Computed values

Within scalar-relativistic CCSD(T), a neutral Fe atom interacting with a neutral Ir atom in vacuum (lowest-lying state found, measured from the free-atom dissociation limit) (remark: not checked against measurements; lacks spin-orbit coupling, which matters here) is found to have an interaction energy ΔE_int at 1 Å of 139.5 eV, an interaction energy ΔE_int at 1.1 Å of 82.63 eV, an interaction energy ΔE_int at 1.2 Å of 48.56 eV, an interaction energy ΔE_int at 1.3 Å of 28.22 eV, an interaction energy ΔE_int at 1.4 Å of 16.19 eV and an interaction energy ΔE_int at 1.5 Å of 9.630 eV.